Crystal	Case	Functional	Remark	BE(I 3d5/2) relative to the Fermi edge with single-line experimental calibration [eV]
bare (0001)-oriented cobalt surface	I atom (bonded to C, and to 2 Co of the surface) of intact adsorbed EtI, coverage 1.19 × 10¹⁴ cm⁻²	RPBE ΔSCF on r2SCAN+rVV10 geometries	its lab check passed, but had no case like this; at best metastable, as a reacted form is lower	620.56